Simulation summary

Formula, Space group, System, Theory, Remark, Electron affinity [eV], measured
(010)-oriented orthorhombic ordered Mg0.5Hg0.5S surface, "Pmc2_1, orthorhombic", 21.0 Å thick, HSEsol, -, 4.63, -
(001)-oriented tetragonal ordered PbSe0.5Te0.5 surface, "I4_1/amd, tetragonal", 9.4 Å thick, GGA-PBEsol, -, 4.13, -
WMoS3Se, Pm, "sheet, 2 layers", LDA, doubtful, 4.67, -
orthorhombic magnesium sesquicarbide (Mg2C3), "Pnnm, orthorhombic", "(001) face, 3.7 Å thick", GGA-PBEsol, -, 2.36, -
(100)-oriented tetragonal VTlCs2Se4 surface, "I-42m, tetragonal", 12.7 Å thick, WC, -, 3.86, -
(11-20)-oriented anti-CdCl2-type cesium oxide surface, "R-3m, rhombohedral", 12.4 Å thick, PBE0@PBE, -, 0.87, Cs2O (R-3m): electron affinity 0.6 eV (approximate)
(010)-oriented monoclinic Zn2CaRb2Se4 surface, "C2/m, monoclinic", 8.2 Å thick, HSE, -, 2.63, -
monoclinic scandium(III) telluride (Sc2Te3), "C2/m, monoclinic", "(010) face, 6.1 Å thick", LDA, -, 4.34, -
(010)-oriented triclinic LiC2HO2 surface, "P-1, triclinic", 14.1 Å thick, SCAN, -, 3.27, -
Sr2Au2PAs, P-6m2, "(11-20) surface, 4.4 Å film", TASK, -, 1.97, -
orthorhombic hafnium oxide (HfO2), "Pmn2_1, orthorhombic", "(100) face, 6.8 Å thick", HSE, -, 1.66, HfO2 (phase not stated): electron affinity 2.7 eV
(101)-oriented tetragonal ScTe4 surface, "P4/mcc, tetragonal", 9.7 Å thick, r2SCAN+SOC, -, 4.79, -
(10-10)-oriented trigonal CdPb2Se3 surface, "P-3m1, trigonal", 3.6 Å thick, GGA-PBEsol, -, 3.99, -
Ba2EuReO6, Fm-3m, "(110) surface, 6.0 Å film", HSE, not the ground state; doubtful, 1.87, -
PbAt2, P63mc, "sheet, 2 layers", mBEEF, -, 3.98, -
(11-20)-oriented trigonal RaAs2O6 surface, "P-31m, trigonal", 9.9 Å thick, r2SCAN+D3(BJ)-ATM, -, 3.50, -
TlAsS2, P-1, "sheet, 2 layers", LDA, -, 3.93, -
InSbSe3, Cmc21, "sheet, 2 layers", HSE06+D3, -, 4.59, -
monoclinic bismuth oxyselenide (Bi2O2Se), "C2/c, monoclinic", "(100) face, 8.3 Å thick", BEEF-vdW, -, 2.93, -
CsClF6, R-3m, "(11-20) surface, 8.6 Å film", HSE, -, 4.52, -
SnCu2Br6, -, "neutral Sn on the Cu site in a sheet, supercell size: 36 atoms", HISS, -, 5.44, -
orthorhombic SnZrSe4, "Pmn2_1, orthorhombic", "atomically thin sheet, 2-layer slab", HSE06+D3(BJ), doubtful, 5.97, -
(10-10)-oriented α-uranium trioxide surface, "P-3m1, trigonal", 13.0 Å thick, r2SCAN+D3(BJ), -, 5.74, -
tetragonal antiperovskite Li2HOCl, -, "atomically thin sheet, 2-layer slab", HSE06+D3(BJ), doubtful, 8.42, -